When the removal of one surface atom as MoF4(g) on initially unpassivated molybdenum (100) surface with fluorine adsorbed to an areal density of 7.6 atoms/nm² (simulation cell with a 0.79 nm² cross-section parallel to the surface) is calculated with RPBE//r2SCAN+rVV10 (remark: not checked against measurements; an upper bound; r2SCAN+rVV10's magnetism here may be an artefact), the removal energy (at the easiest site found, with any ligands taken from the surface) is 5.46 eV.

When a single H2O molecule on freestanding graphene with a pore formed by removing one six-carbon ring and substituting N for the 6 edge atoms (at the penetration transition state) is calculated with r2SCAN+rVV10, the harmonic wavenumber of the guest with the sheet held still (highest mode) is 3783 cm-1, the harmonic wavenumber of the guest with the sheet held still (2nd highest mode) is 3694 cm-1, the harmonic wavenumber of the guest with the sheet held still (3rd highest mode) is 1595 cm-1, the harmonic wavenumber of the guest with the sheet held still (4th highest mode) is 670 cm-1, the harmonic wavenumber of the guest with the sheet held still (5th highest mode) is 621 cm-1 and the harmonic wavenumber of the guest with the sheet held still (6th highest mode) is 380 cm-1.

We ran a collision-limit estimate on PBE0-D3(BJ) with Lindemann falloff on the gas-phase reaction CH3NHCHCH2 → CH3NCHCH2 + H (remark: not checked against measurements) and found that its log10 of an upper bound on the rate constant in s⁻¹ (300 °C, in 100 Pa of N2) is -15.0.

We ran r2SCAN+rVV10 on the reaction Ru(acac)3 → Ru(acac)2* + acac* (Ru(acac)3 = tris(acetylacetonato)ruthenium) on a-TiO2 slab with 4.1 surface OH per nm² (cell footprint 1.46 nm²) (remark: not checked against measurements; one patch of a glass that a learned potential made) and found that its reaction energy (from the separated reactants to the adsorbed products) is -0.98 eV.

We ran r2SCAN+rVV10 on a slab model of the tetragonal Hf0.5Zr0.5O2 (100) surface (P42/nmc, free-standing, 8 cation layers) (top and bottom each with 3 replacement(s) of one O by 2 F per 37 Å² cell, alternating atomic layers of Hf and Zr, (hkl) in the 3.6 × 3.6 × 5.2 Å setting) (remark: not checked against measurements; it may have no barrier to the lower form; only metastable) and found that its mean bond length of O bound to 3 cations (at the face with the lower vacuum level) is 2.08 Å and its mean Bader charge of O bound to 3 cations (at the face with the lower vacuum level) is -1.29 e.

When a surface Ru atom (bonded to 9 Ru, and to Cl of the adsorbate; level with the adsorbate-free surface's top heavy atom; one of 2 alike) beside intact adsorbed Si(nPr)Cl3 on bare Ru(0001) (coverage 0.99 per nm²) is calculated with PBEsol ΔSCF on r2SCAN+rVV10 geometries (remark: its lab check passed, but had no case like this; at best metastable, as a reacted form is lower), the core-level Ru 3d5/2 binding energy (from the Fermi level, calibrated to one measured line) is 279.73 eV and the core-level Ru 3d5/2 binding-energy shift (relative to the substrate's own line) is -0.27 eV.

We ran HSE06 ΔSCF on r2SCAN+rVV10 geometries on an I atom (no bond to the surface; accepting 3 H bonds from O) of reacted HI (split into I (with no bond to the surface) and H (on O)) on amorphous Al2O3 surface with OH at an areal density of 7.2 nm⁻² (at a coverage of 0.90/nm²) (remark: not checked against measurements; one small patch, and a learned potential made the glass; the surface is metastable, as it has a lower form; other products may be lower) and found that its core-level I 3d5/2 binding-energy shift (relative to I bonded to H in gaseous HI) is -3.59 eV.

We ran ωB97X-D3(BJ) on the reactant complex of the gas-phase oxidative addition Rh(Me-amd)(CO)2 + HCl → RhH(Me-amd)Cl(CO)2 (singlet; Me-amd: N,N'-dimethylacetamidinate) and found that its Cl-H distance (bond that the reaction breaks) is 1.32 Å, its Cl-H Mayer bond order (bond that the reaction breaks) is 0.86, its Rh-Cl distance (bond that the reaction forms) is 3.44 Å, its Rh-Cl Mayer bond order (bond that the reaction forms) is 0.10, its Rh-H distance (bond that the reaction forms) is 2.15 Å and its Rh-H Mayer bond order (bond that the reaction forms) is 0.09.

We ran r2SCAN-D4//ωB97X-D3(BJ) on the gas-phase dissociation InCl2(NHtBu) → InCl2 + NHtBu (remark: not checked against measurements) and found that its bond dissociation energy at 0 K is 2.47 eV.

We ran DFT-HSE06 on amorphous gallium zinc oxide (Ga:Zn = 2:1 in atomic ratio) with interstitial hydrogen (model 1 (168 atoms/cell), Fermi level at E_C, reservoir ½H2) (remark: a learned potential made the glass; the activation energy is too high, to judge by measurements) and found that its lowest formation energy plus long-range migration barrier (charge +1) is 1.15 eV.

We ran transition-state theory on CCSD(T)//PBE0-D3(BJ) on the gas-phase reaction TaH5 + HF → TaH4F + H2 (remark: not checked against measurements; the reactants first form a complex; the barrier from the reactants' complex may be much higher) and found that its log10 of the rate per molecule in s⁻¹ under 100 Pa of the co-reactant (200 °C) is 6.9, its log10 of the rate per molecule in s⁻¹ under 100 Pa of the co-reactant (300 °C) is 6.3 and its log10 of the rate per molecule in s⁻¹ under 100 Pa of the co-reactant (400 °C) is 5.8.

We ran transition-state theory on rev-vdW-DF2//r2SCAN+rVV10 (no better than guessing on published processes) on the initial uptake of bis(tert-butylimido)bis(dimethylamido)molybdenum after the inhibitor acetic acid (100 Pa; a full layer wherever it stays) on clean Mo(110) vs. a-Si3N4 bearing 4.3 NH2/nm² and 4.3 NH/nm² (at 10 Pa precursor) (remark: this method missed its lab check on sticking probabilities; first steps on ideal surfaces, not a film's selectivity; one patch of a glass that a learned potential made; the slab has a lower form; this approach missed its lab check on selectivity; uptake on Si3N4 is rough) and found that its log10 of the uptake rate on Mo(110) over that on Si3N4 (150 °C) is 7.3.

We ran DFT-r2SCAN on a Zn atom (bonded to 4 O; 3.75 Å from the defect) at interstitial H (charge +1; as a hydroxyl; nearest metals In at 2.6 Å, In at 2.6 Å, In at 2.7 Å, Ga at 2.8 Å and In at 3.0 Å) in amorphous mixed oxide of indium, gallium and zinc in the atomic proportions 4:2:3 (remark: not checked against measurements; a learned potential made the glass; without the cell's charged background, about 0.2 eV higher per unit of positive charge; with the core hole its sign may differ) and found that its initial-state Zn 1s binding-energy shift (relative to its element's mean in the defect-free film) is 0.30 eV and its initial-state Zn 1s binding-energy shift (relative to the same atom without the defect) is 0.06 eV.

When the gas-phase reaction GaBr3(PMe3) → GaBr3 + PMe3 is calculated with ωB97M-V//PBE0-D3(BJ) (remark: this method missed its lab check), the bond dissociation enthalpy at 298 K is 141.3 kJ/mol, the Gibbs energy of reaction at 298 K and 1 bar is 93 kJ/mol, the Gibbs energy of reaction at 500 K and 1 bar is 58 kJ/mol and the Gibbs energy of reaction at 700 K and 1 bar is 22 kJ/mol.

We ran r2SCAN+rVV10 on silicon-doped tetragonal-phase Hf0.5Zr0.5O2 (P42/nmc), doping level 6.25% of cation sites (cell and ions relaxed to zero stress, single Hf15Zr15Si2O64 SQS cell) (remark: the tetragonal cell is distorted, and is tetragonal only on average) and found that its mean Bader charge of Si is 3.31 e, its mean Bader charge of Hf is 2.74 e, its mean Bader charge of Zr is 2.70 e and its mean Bader charge of O is -1.38 e.

When an isolated pair of neutral Co and La atoms (lowest electronic state found, relative to the separate atoms) is calculated with scalar-relativistic Hartree-Fock (remark: not checked against measurements), the interaction energy (0.7 Å apart) is 690.3 eV, the interaction energy (0.8 Å apart) is 408.4 eV, the interaction energy (0.9 Å apart) is 241.5 eV, the interaction energy (1 Å apart) is 144.5 eV, the interaction energy (1.1 Å apart) is 88.31 eV and the interaction energy (1.2 Å apart) is 55.29 eV.